Simulation summary

Calculations on OSn2V6 (P-3m1) (on the lattice of Ti6Sn2O) with DFT-r2SCAN yield a density of states within about 0.2 eV of the Fermi level of 0.748 states/eV per atom.

Calculations on GaIn3Se2Y4 (Pm) (+2.4% uniaxial strain along [010], other dimensions held) with DFT (LDA) yield a density of states within about 0.2 eV of the Fermi level of 0.245 states/eV per atom.

With DFT-PBEsol, we obtain for CuGaNiRu (F-43m) a density of states within about 0.2 eV of the Fermi level of 1.054 states/eV per atom, a mean Fermi velocity of 2.687 10⁵ m/s, a shear modulus (Hill average) of 65.42 GPa, a Young's modulus (Hill average) of 177.8 GPa, an elastic constant C11 of 244.2 GPa and an elastic constant C12 of 193.8 GPa.

Calculations on B1 NZr (+2.4% uniaxial strain along [001]) with DFT-HSE06 yield a density of states within about 0.2 eV of the Fermi level of 0.284 states/eV per atom, a mean Fermi velocity of 11.63 10⁵ m/s, an energy relative to the unstrained cell of 11.12 meV/atom and a uniaxial stress, positive in tension of 11.40 GPa.

With SCAN, we obtain for Ge2Ir3Ni3Si (P-62m) a density of states within about 0.2 eV of the Fermi level of 0.558 states/eV per atom.

Calculations on CGe3 (Imm2) with DFT-PBEsol yield a density of states within about 0.2 eV of the Fermi level of 0.284 states/eV per atom.

With SCAN, we obtain for B2GeSnZr4 (P-6m2) a density of states within about 0.2 eV of the Fermi level of 0.287 states/eV per atom.

With DFT-r2SCAN, we obtain for HfPb2 (Cmcm) a density of states within about 0.2 eV of the Fermi level of 0.364 states/eV per atom.

With DFT-PBEsol, we obtain for Pt5ScSi (P4/mmm) a density of states within about 0.2 eV of the Fermi level of 0.366 states/eV per atom, a shear modulus (Hill average) of 97.67 GPa, a Young's modulus (Hill average) of 256.6 GPa, an elastic constant C11 of 336.9 GPa, an elastic constant C12 of 198.8 GPa and an elastic constant C13 of 160.2 GPa.

Calculations on CoMg (Pm-3m) with optPBE-vdW yield a density of states within about 0.2 eV of the Fermi level of 1.654 states/eV per atom, a mean Fermi velocity of 2.322 10⁵ m/s, a spin polarisation near the Fermi level of -80.55 % and a largest spin moment on one atom of 0.728 μB.

With DFT-r2SCAN, we obtain for CuNi2Pt2Ru3 (Fmmm) (+2% biaxial strain in the (001) plane, other dimensions held) a density of states within about 0.2 eV of the Fermi level of 1.573 states/eV per atom, an energy relative to the unstrained cell of 18.10 meV/atom and a mean in-plane stress, positive in tension of 10.32 GPa.

Calculations on B6InTi2 (R-3m) with DFT-r2SCAN yield a density of states within about 0.2 eV of the Fermi level of 0.197 states/eV per atom.

With DFT-HSE06, we obtain for GaHf4Pb (I422) (on the lattice of Hf4AlPb) a density of states within about 0.2 eV of the Fermi level of 0.415 states/eV per atom.

Calculations on AsBi2SbY4 (P2/m) (on the lattice of Sc4AsSbBi2) with DFT-PBEsol yield a density of states within about 0.2 eV of the Fermi level of 0.165 states/eV per atom.

Calculations on ordered BaSn0.5Ge0.5 (Amm2) (+1.5% biaxial strain in the (001) plane) with DFT-PBEsol yield a density of states within about 0.2 eV of the Fermi level of 0.369 states/eV per atom, a mean Fermi velocity of 2.910 10⁵ m/s, an energy relative to the unstrained cell of 2.772 meV/atom and a mean in-plane stress, positive in tension of 0.889 GPa.

Calculations on Co3GaSc2 (R-3m) (-0.5% uniaxial strain along [1-100]) with optB88-vdW yield a density of states within about 0.2 eV of the Fermi level of 1.186 states/eV per atom.

With DFT-r2SCAN, we obtain for Ta8Al (I4/mmm) a density of states within about 0.2 eV of the Fermi level of 0.953 states/eV per atom.

With DFT-PBEsol, we obtain for C2Ta2V (R-3m) a density of states within about 0.2 eV of the Fermi level of 0.382 states/eV per atom, a Drude plasma energy (mean over directions) of 4.955 eV, a Drude plasma energy (in the basal plane) of 4.688 eV, a Drude plasma energy (along c) of 5.452 eV, a resistivity times mean free path, ρλ (mean over directions) of 12.07 10⁻¹⁶ Ω m² and a resistivity times mean free path, ρλ (in the basal plane) of 13.08 10⁻¹⁶ Ω m².

Calculations on Au3GaSr2 (Pmm2) with DFT-PBEsol yield a density of states within about 0.2 eV of the Fermi level of 0.525 states/eV per atom, a shear modulus (Hill average) of 19.68 GPa, a Young's modulus (Hill average) of 52.99 GPa, a Poisson's ratio (Hill average) of 0.346, a longitudinal speed of sound in a polycrystal of 2.980 km/s and a transverse speed of sound in a polycrystal of 1.445 km/s.

With MS-PBEl, we obtain for GaTi (Cmcm) a density of states within about 0.2 eV of the Fermi level of 0.717 states/eV per atom and a mean Fermi velocity of 3.974 10⁵ m/s.

Calculations on CaInSSe (R3m) (on the lattice of CaYSeS) with DFT-HSE06 yield a density of states within about 0.2 eV of the Fermi level of 0.560 states/eV per atom and a mean Fermi velocity of 2.809 10⁵ m/s.

Calculations on C5MoSi3Ti (P3m1) with DFT-HSE06 yield a density of states within about 0.2 eV of the Fermi level of 0.208 states/eV per atom.

With PBEsol+SOC, we obtain for MnGe4 (Im-3m) a density of states within about 0.2 eV of the Fermi level of 0.595 states/eV per atom, a largest spin moment on one atom of 2.397 μB and a largest orbital moment on one atom, in size of 0.024 μB.

With DFT-PBEsol, we obtain for W2CSi (Pmm2) a density of states within about 0.2 eV of the Fermi level of 0.495 states/eV per atom, a mean Fermi velocity of 3.428 10⁵ m/s, a shear modulus (Hill average) of 96.36 GPa, a Young's modulus (Hill average) of 257.4 GPa, a Drude plasma energy (mean over directions) of 3.830 eV and a resistivity times mean free path, ρλ (mean over directions) of 14.11 10⁻¹⁶ Ω m².

Calculations on CGeSi2 (P6_3mc) (-0.75% biaxial strain in the (0001) plane) with DFT-r2SCAN yield a density of states within about 0.2 eV of the Fermi level of 0.156 states/eV per atom, an energy relative to the unstrained cell of 1.306 meV/atom and a mean in-plane stress, positive in tension of -1.767 GPa.

With DFT (LDA), we obtain for CN3TaW3 (Pmm2) a density of states within about 0.2 eV of the Fermi level of 0.366 states/eV per atom.

Calculations on LuNi4Sn (F-43m) with LDA (VWN) yield a density of states within about 0.2 eV of the Fermi level of 0.853 states/eV per atom.

Calculations on AlCa2Si (Cmcm) with DFT-r2SCAN yield a density of states within about 0.2 eV of the Fermi level of 0.487 states/eV per atom.

Calculations on Au2SiSb (R3m) (on the lattice of Au2GaSb) with DFT-r2SCAN yield a density of states within about 0.2 eV of the Fermi level of 0.452 states/eV per atom, a mean Fermi velocity of 9.088 10⁵ m/s, a Drude plasma energy (mean over directions) of 7.271 eV, a Drude plasma energy (in the basal plane) of 7.195 eV, a Drude plasma energy (along c) of 7.421 eV and a resistivity times mean free path, ρλ (mean over directions) of 9.480 10⁻¹⁶ Ω m².

Calculations on AlTe (Fm-3m) (-1.5% uniaxial strain along [001]) with DFT-HSE06 yield a density of states within about 0.2 eV of the Fermi level of 0.417 states/eV per atom, a mean Fermi velocity of 10.04 10⁵ m/s, an energy relative to the unstrained cell of 2.556 meV/atom and a uniaxial stress, positive in tension of -1.781 GPa.

Calculations on Se2Te2VW (P3m1) with PBEsol+SOC yield a density of states within about 0.2 eV of the Fermi level of 0.248 states/eV per atom, a largest spin moment on one atom of 0.813 μB and a largest orbital moment on one atom, in size of 0.001 μB.

Calculations on TaZnZr (Cmme) with DFT-PBEsol yield a density of states within about 0.2 eV of the Fermi level of 0.893 states/eV per atom, a Drude plasma energy (mean over directions) of 4.687 eV and a resistivity times mean free path, ρλ (mean over directions) of 10.60 10⁻¹⁶ Ω m².